Q: What does r2SCAN meta-GGA give for P on an Al site at the Σ9 (221)[1-10] symmetric tilt grain boundary of CsCl-structured NiAl (substituting for Al 2.3 Å from the boundary plane, one solute atom per 0.74 nm²) (remark: not checked against measurements)?
A: The segregation energy from a substitutional site in bulk NiAl (negative if bound) is -0.86 eV.